Computed values

According to ωB97M-V/SMD//B3LYP-D4, TS1 in water for the HF2⁻ ion breaking the Si-C linkage of Si(OH)3-CH3 (cluster model for a low-k organosilicate dielectric) (no further explicit waters, etchant at 1 mol/L, associative path; at this point: Si-F forms) has a Wiberg bond index of the Si–C bond to the leaving group of 0.79, an IAO-derived charge of the silicon center of 1.82 e, an IAO charge on the leaving C of -0.93 e and a WBI(Si–F, forming) of 0.17.
According to ωB97M-V/SMD//B3LYP-D4, the first intermediate in the aqueous cleavage of the Si-C bond of SiF3-CH2NH2 (a cluster model of a low-k film, as made or after a plasma) by HF (3 further explicit waters, etchant at 1 mol/L, associative path; at this point: adduct) has a Wiberg bond index of the Si–C bond to the leaving group of 0.70, an IAO-derived charge of the silicon center of 1.93 e, an IAO charge on the leaving C of -0.60 e and a Si-O Wiberg bond order (new bond) of 0.69.
At the ωB97M-V/SMD//B3LYP-D4 level, the second intermediate in the aqueous cleavage of the Si-C bond of SiF3-CH2Cl (a cluster model of a low-k film, as made or after a plasma) by F⁻ (3 further explicit waters, etchant at 1 mol/L, associative path; at this point: adduct) shows a Wiberg bond index of the Si–C bond to the leaving group of 0.66, an IAO-derived charge of the silicon center of 1.90 e, an IAO charge on the leaving C of -0.68 e and a Si-O Wiberg bond order (new bond) of 0.37.
At the ωB97M-V/SMD//B3LYP-D4 level, the second transition state in the aqueous cleavage of the Si-C bond of SiF3-CF3 (a cluster model of a low-k film, as made or after a plasma) by HF (3 further explicit waters, etchant at 1 mol/L, associative path; at this point: Si-O forms, Si-C breaks and H transfer) shows a Wiberg bond index of the Si–C bond to the leaving group of 0.19, an IAO-derived charge of the silicon center of 2.11 e and an IAO charge on the leaving C of 0.42 e.
At the ωB97M-V/SMD//B3LYP-D4 level, the first transition state in the aqueous cleavage of the Si-C bond of Si(OH)2-CH2 in the ring Si(OH)2CH2(SiH2CH2) (a cluster model of SiC or SiCO) by HF2⁻ (3 further explicit waters, etchant at 1 mol/L, associative path; at this point: Si-F forms) shows a Wiberg bond index of the Si–C bond to the leaving group of 0.76, an IAO-derived charge of the silicon center of 1.69 e, an IAO charge on the leaving C of -1.11 e and a WBI(Si–F, forming) of 0.20.
At the ωB97M-V/SMD//B3LYP-D4 level, the second transition state in the aqueous oxidation of the Si-C bond of SiF3-CH2SiH3 (a cluster model of SiC or SiCO) by H2SO5 (3 further explicit waters, etchant at 1 mol/L, its parts already together, multistep oxidation; at this point: C-O forms, Si-C breaks, O-O breaks and H transfer) (remark: probably too high, as this functional overestimates saddles with a long O-O bond) shows a Wiberg bond index of the Si–C bond to the leaving group of 0.48, an IAO-derived charge of the silicon center of 1.98 e and an IAO charge on the leaving C of -0.99 e.
At the ωB97M-V/SMD//B3LYP-D4 level, the third transition state in the aqueous cleavage of the Si-C bond of SiF3-CH2NH2 (a cluster model of a low-k film, as made or after a plasma) by OH⁻ (3 further explicit waters, etchant at 1 mol/L, associative path; at this point: Si-C breaks and H transfer) shows a Wiberg bond index of the Si–C bond to the leaving group of 0.18, an IAO-derived charge of the silicon center of 1.94 e and an IAO charge on the leaving C of -0.68 e.